First-principles data

1. In4GaP4Sb (Imm2): hybrid DFT (HSE06) calculated band gap 0.76 eV